When InGa5As6 [No. 146] is calculated with PET-MAD-S 1.6 (machine-learned potential), the VRH shear modulus G is 37.40 GPa, the VRH Young's modulus is 93.26 GPa, the c11 is 116.2 GPa, the c12 is 40.92 GPa, the c13 is 25.45 GPa and the c33 is 136.5 GPa.
We ran PET-MAD-S 1.6 (machine-learned potential) on In2Ga3As4Bi [No. 119] and found that its VRH shear modulus G is 26.36 GPa, its VRH Young's modulus is 68.10 GPa, its c11 is 92.48 GPa, its c12 is 28.13 GPa, its c13 is 41.79 GPa and its c33 is 82.62 GPa.
We ran PET-OMAD-S (machine-learned potential) on Cu3NbSe2Te2 [No. 35] and found that its VRH shear modulus G is 21.94 GPa, its VRH Young's modulus is 55.05 GPa, its isotropic Poisson ratio (VRH) is 0.255, its aggregate compressional wave velocity VP is 3.297 km/s, its vt (polycrystal) is 1.891 km/s and its elastic-constant Debye temperature TD is 218.1 K.
We ran PET-MAD-S 1.6 (machine-learned potential) on KCaScF6 [No. 174] and found that its VRH shear modulus G is 42.26 GPa, its VRH Young's modulus is 109.9 GPa, its isotropic Poisson ratio (VRH) is 0.300, its aggregate compressional wave velocity VP is 6.399 km/s, its vt (polycrystal) is 3.421 km/s and its elastic-constant Debye temperature TD is 494.6 K.
When Sc8SiC5 [I-4] is calculated with PET-OMat-S (machine-learned potential), the VRH shear modulus G is 59.58 GPa, the VRH Young's modulus is 148.3 GPa, the highest Gamma-point phonon wavenumber of the calculated cell is 629.2 cm^-1, the energy relative to the composition-weighted average of Sc4C3 and Sc4Si3 in their I-43d forms is 87.40 meV/atom, the isotropic Poisson ratio (VRH) is 0.244 and the aggregate compressional wave velocity VP is 7.226 km/s.
We ran DFT (PBEsol) on Rb2SBr4 [No. 139] and found that its VRH shear modulus G is 6.05 GPa, its VRH Young's modulus is 15.16 GPa, its c11 is 18.12 GPa, its c12 is 5.32 GPa and its c13 is 6.76 GPa.
We ran MACE-MPA-0 (machine-learned potential) on YAgSe2 [C2/m] and found that its VRH shear modulus G is 16.41 GPa, its VRH Young's modulus is 42.84 GPa, its highest Gamma-point phonon wavenumber of the calculated cell is 190.1 cm^-1, its isotropic Poisson ratio (VRH) is 0.305, its aggregate compressional wave velocity VP is 3.275 km/s and its vt (polycrystal) is 1.734 km/s.
We ran DFT (PBEsol) on RbNaMgO2 [No. 15] and found that its VRH shear modulus G is 15.48 GPa, its VRH Young's modulus is 42.37 GPa, its isotropic Poisson ratio (VRH) is 0.368, its aggregate compressional wave velocity VP is 4.636 km/s and its vt (polycrystal) is 2.117 km/s.
We ran PET-MAD-S 1.6 (machine-learned potential) on AlNbO4 [No. 216] and found that its VRH shear modulus G is 19.49 GPa, its VRH Young's modulus is 54.78 GPa, its c11 is 112.8 GPa, its c12 is 88.41 GPa, its c44 is 26.65 GPa and its isotropic Poisson ratio (VRH) is 0.405.
When SrLa2TiO6 [No. 148] is calculated with SevenNet-0 (machine-learned potential), the VRH shear modulus G is 43.16 GPa, the VRH Young's modulus is 111.4 GPa, the c11 is 187.9 GPa, the c12 is 79.24 GPa, the c13 is 31.35 GPa and the c33 is 154.3 GPa.
We ran PET-OMAD-S (machine-learned potential) on HgPbSn2S3Se [No. 6] and found that its VRH shear modulus G is 14.08 GPa, its VRH Young's modulus is 38.76 GPa, its isotropic Poisson ratio (VRH) is 0.376, its aggregate compressional wave velocity VP is 3.158 km/s, its vt (polycrystal) is 1.407 km/s and its elastic-constant Debye temperature TD is 164.0 K.
When HfSnSSe3 [Cm] is calculated with PET-OMat-S+D3(BJ) (machine-learned potential), the VRH shear modulus G is 19.64 GPa, the VRH Young's modulus is 49.14 GPa and the isotropic Poisson ratio (VRH) is 0.251.
When Al2AsSb [Pmm2] is calculated with PET-MAD-S 1.6 (machine-learned potential), the VRH shear modulus G is 33.29 GPa, the VRH Young's modulus is 83.78 GPa, the isotropic Poisson ratio (VRH) is 0.258, the Vickers hardness (empirical model) is 5.027 GPa, the aggregate compressional wave velocity VP is 5.061 km/s and the vt (polycrystal) is 2.889 km/s.
We ran DFT (PBEsol) on KBeP [No. 187] and found that its VRH shear modulus G is 36.07 GPa, its VRH Young's modulus is 86.54 GPa, its c11 is 139.2 GPa, its c12 is 32.43 GPa and its c13 is 8.08 GPa.
When BaMg2O3 [No. 164] is calculated with SevenNet-l3i5 (machine-learned potential), the VRH shear modulus G is 44.43 GPa, the VRH Young's modulus is 115.3 GPa, the c11 is 149.4 GPa, the c12 is 82.90 GPa, the c13 is 42.19 GPa and the c33 is 223.1 GPa.
When NaScS2 [No. 160] is calculated with PET-MAD-S 1.6 (machine-learned potential), the VRH shear modulus G is 29.99 GPa, the VRH Young's modulus is 75.68 GPa, the c11 is 117.5 GPa, the c12 is 30.10 GPa, the c13 is 20.73 GPa and the c33 is 100.5 GPa.
When CaLaRh2 [No. 225] is calculated with SevenNet-0 (machine-learned potential), the VRH shear modulus G is 18.01 GPa, the VRH Young's modulus is 49.75 GPa, the c11 is 97.89 GPa, the c12 is 56.16 GPa, the c44 is 16.32 GPa and the isotropic Poisson ratio (VRH) is 0.382.
When LaAuAl6 [No. 123] is calculated with PET-OMAD-S (machine-learned potential), the VRH shear modulus G is 28.74 GPa, the VRH Young's modulus is 76.70 GPa, the c11 is 109.6 GPa, the c12 is 49.82 GPa, the c13 is 66.83 GPa and the c33 is 112.2 GPa.
When Mg2NiCu3 [No. 166] is calculated with EAM (force field), the VRH shear modulus G is 38.73 GPa, the VRH Young's modulus is 104.2 GPa, the c11 is 163.2 GPa, the c12 is 84.72 GPa, the c13 is 84.18 GPa and the c33 is 182.9 GPa.
When HfPdZn4 [P4/mmm] is calculated with PET-MAD-S 1.6 (machine-learned potential), the VRH shear modulus G is 39.84 GPa, the VRH Young's modulus is 106.2 GPa, the c11 is 128.0 GPa, the c12 is 99.68 GPa, the c13 is 89.15 GPa and the c33 is 140.2 GPa.
When KNa2SbO4 [No. 121] is calculated with PET-OMAD-S (machine-learned potential), the VRH shear modulus G is 14.91 GPa, the VRH Young's modulus is 39.31 GPa, the c11 is 88.88 GPa, the c12 is 22.55 GPa, the c13 is 28.96 GPa and the c33 is 31.12 GPa.
When Be2Cd2STe3 [No. 25] is calculated with PET-MAD-S 1.6 (machine-learned potential), the VRH shear modulus G is 22.69 GPa, the VRH Young's modulus is 59.28 GPa, the isotropic Poisson ratio (VRH) is 0.306, the aggregate compressional wave velocity VP is 3.935 km/s, the vt (polycrystal) is 2.080 km/s and the elastic-constant Debye temperature TD is 233.6 K.
We ran DFT (PBEsol) on Hg5S3Se2 [No. 160] and found that its VRH shear modulus G is 15.01 GPa, its VRH Young's modulus is 41.34 GPa, its c11 is 77.34 GPa, its c12 is 49.25 GPa, its c13 is 40.64 GPa and its c33 is 88.55 GPa.
We ran PET-OMat-S (machine-learned potential) on Ir7In [No. 225] and found that its VRH shear modulus G is 157.2 GPa, its VRH Young's modulus is 399.4 GPa, its c11 is 440.6 GPa, its c12 is 214.5 GPa, its c44 is 196.1 GPa and its isotropic Poisson ratio (VRH) is 0.270.
When CsRb2Ir3Se6 [Cm] is calculated with DFT (PBEsol), the VRH shear modulus G is 33.29 GPa, the VRH Young's modulus is 84.80 GPa, the isotropic Poisson ratio (VRH) is 0.274, the aggregate compressional wave velocity VP is 3.701 km/s and the vt (polycrystal) is 2.066 km/s.
We ran SevenNet-0 (machine-learned potential) on Ni2PdO4 [No. 65] (remark: not the ground state) and found that its VRH shear modulus G is 41.13 GPa, its VRH Young's modulus is 113.2 GPa, its highest Gamma-point phonon wavenumber of the calculated cell is 524.0 cm^-1, its isotropic Poisson ratio (VRH) is 0.376, its aggregate compressional wave velocity VP is 5.764 km/s and its vt (polycrystal) is 2.573 km/s.
We ran MACE-MPA-0 (machine-learned potential) on HgZn4Te5 [No. 156] and found that its VRH shear modulus G is 18.89 GPa, its VRH Young's modulus is 49.58 GPa, its c11 is 70.48 GPa, its c12 is 35.17 GPa, its c13 is 25.19 GPa and its c33 is 83.72 GPa.
When GaTaO4 [No. 216] is calculated with DFT (PBEsol), the VRH shear modulus G is 17.97 GPa, the VRH Young's modulus is 50.70 GPa, the c11 is 109.5 GPa, the c12 is 86.92 GPa and the c44 is 24.55 GPa.
When Ta2V4AsP5 [No. 8] is calculated with SevenNet-0 (machine-learned potential), the VRH shear modulus G is 61.79 GPa, the VRH Young's modulus is 163.8 GPa, the highest Gamma-point phonon wavenumber of the calculated cell is 350.3 cm^-1, the isotropic Poisson ratio (VRH) is 0.325, the aggregate compressional wave velocity VP is 5.628 km/s and the vt (polycrystal) is 2.864 km/s.
We ran rVV10 on Cu2TeCl6 [No. 148] and found that its VRH shear modulus G is 7.52 GPa, its VRH Young's modulus is 20.00 GPa, its c11 is 38.26 GPa, its c12 is 17.45 GPa and its c13 is 10.75 GPa.
When Rb4AuBr3 [No. 65] is calculated with MACE-MPA-0 (machine-learned potential), the VRH shear modulus G is 6.63 GPa, the VRH Young's modulus is 16.94 GPa, the isotropic Poisson ratio (VRH) is 0.277, the aggregate compressional wave velocity VP is 2.373 km/s, the vt (polycrystal) is 1.317 km/s and the elastic-constant Debye temperature TD is 125.4 K.
When Sc2InYN4 [P4mm] is calculated with DFT (PBEsol), the VRH shear modulus G is 119.3 GPa, the VRH Young's modulus is 293.7 GPa, the c11 is 368.1 GPa, the c12 is 78.61 GPa and the c13 is 118.2 GPa.